Simulation summary

Within LAK on r2SCAN geometries, an In atom (bonded to 5 O; 2.86 Å from the defect) at an O vacancy (charge +2; the missing O was bonded to 1 In, 1 Ga and 2 Zn; nearest metals Zn at 2.0 Å, Ga at 2.1 Å, Zn at 2.1 Å, In at 2.9 Å and Zn at 3.1 Å) in amorphous InGaZnO4 of low density (4.75 g/cm³) (remark: such values missed their lab check, which had only other elements; a learned potential made the glass) is found to have a ¹¹⁵In NQCC (C_Q) of -300 MHz.
Within DFT-PBEsol, L12 zirconium trialuminide (remark: not checked against measurements) is found to have an AFS (sum of spin-up and spin-down) of 32.2 Å⁻², a mean Fermi velocity vF of 8.76 ×10⁵ m/s and a density of states at the Fermi level of 0.424 states/(eV atom).